- MgSiTe₅ in I-4, No. 82: r2SCAN+rVV10 E_f -0.3 eV/atom
- Pt₃Zn₂O₈ in P2/m, No. 10: r2SCAN E_f -0.9 eV/atom
- beta-Zn2P2O7 in C2/m: HSE06, of the electrons alone, at long wavelengths double refraction 0.026, refractive index n 1.709
- B2 TlCa: r2SCAN+rVV10 ωp (maximum over directions) 6.85 eV, difference between the maximum and minimum plasma frequencies 0.00 eV
- NiSi in P-62m, No. 189: r2SCAN (remark: the magnetic order is undecided) max. atomic moment 0.07 μB, μ_0M_s 0.06 T, magnitude of the spin polarisation P at the Fermi energy 16 %, min(E_non-FM) − EFM 2.1 meV per magnetic atom
- TiNaCsO₃ in Cmcm, No. 63, window: 120 400: r2SCAN Raman shift of the strongest line from 120 to 400 cm⁻¹ 276 cm⁻¹, absolute Raman efficiency of the dominant line in the 120–400 cm⁻¹ window 56.1 10⁻⁹ per cm and steradian, combined scattering efficiency of all Raman peaks from 120 to 400 cm⁻¹ (longitudinal optical phonons omitted) 192.9 10⁻⁹ per cm and steradian, integrated intensity of the strongest Raman peak between 120 and 400 cm⁻¹ relative to the whole spectrum 15 %, maximum zone-center phonon frequency without the nonanalytic correction 806 cm⁻¹
- AlZnIr₂ in P4/mmm, No. 123: r2SCAN crystal density 14.72 g/cc, energy relative to the most stable decomposition products 12 meV/atom, atomisation energy per atom 5.48 eV/atom, electronic density of states at the Fermi level N(EF) 0.24 per eV per atom
- BeGeN₂ in P-4m2, No. 115: r2SCAN magnetic moment 0.0 μ_B/atom
- Mn₂CdBr₆ in P-31m, No. 162: r2SCAN+U+rVV10 (remark: or more) hole effective mass in the heaviest direction 50 m_e
- Nb₄Hg₂O₅ in P4/mmm, No. 123: r2SCAN α²F-weighted log-average phonon energy from r2SCAN 9.9 meV, clean-limit London penetration depth (r2SCAN) 77 nm, ξ_clean (r²SCAN) 164 nm, superconducting gap variation over the Fermi surface (r2SCAN) 85 %, λ⟨ω²⟩ 517 meV²
- In(CN2)F in Pmmm: HSE06 ε∞ 3.08, lowest optical phonon frequency at Γ 129 cm⁻¹, highest Γ-point phonon frequency including LO–TO splitting 2316 cm⁻¹
- Zr₃Ac₂O₉ in Pmma, No. 51: r2SCAN ε∞ 4.34, lowest optical phonon frequency at Γ 36 cm⁻¹, highest Γ-point phonon frequency including LO–TO splitting 803 cm⁻¹, mean wavenumber of the polar vibrational modes 98 cm⁻¹
- Cs₂GeO₃ in Cmcm, No. 63: r2SCAN (remark: without LO-TO splitting) ω_max(Γ) 834 cm⁻¹
- TiP-type HfAs in P63/mmc: anisotropic Eliashberg theory in PBEsol Tc (aniso. Eliashberg) 0.0 K
- Li₂TeO₃ in P2₁/c, No. 14: r2SCAN+rVV10 magnetic moment 0.0 μ_B/atom
- ordered W₀.₅Mo₀.₅Te₂ in P-6m2, No. 187: HSE06 computed band gap 1.1 eV